First-principles data

## CsLa4Ni9ZnGe10 (space group Cc)
r2SCAN results
elongation of the Wulff shape: 1.01
equilibrium morphology flatness: 3.3
relative area of the most exposed facet family in the Wulff construction: 62 %
Wulff-averaged surface energy: 0.61 J m⁻²
5 nm particle formation energy: -0.457 eV/atom
degree of sphericity of the equilibrium crystal habit: 0.72

## CsMo30Sb12P24 (space group Pm)
r²SCAN+rVV10 results
elongation of the Wulff shape: 1.02
equilibrium morphology flatness: 9.72
relative area of the most exposed facet family in the Wulff construction: 84 %
Wulff-averaged surface energy: 0.40 J m⁻²
degree of sphericity of the equilibrium crystal habit: 0.44